According to r²SCAN, Lu3MgZrN5 (Cm) has a mass density of 9.36 g cm⁻³, an energy above the lowest-energy combination of other phases of 22 meV/atom and a cohesive energy per atom of 6.30 eV/atom.
According to RPBE, orthorhombic Li2Ca9Ni2Pd5N4 (Pmm2) (compare: mixture) has a volume V from the Hammer–Hansen–Nørskov functional (RPBE) of 19.38 Å3/atom, an E_form (GGA-RPBE) of -0.557 eV/atom and a largest magnetic moment on any atom in GGA-RPBE of 0.57 Bohr magnetons.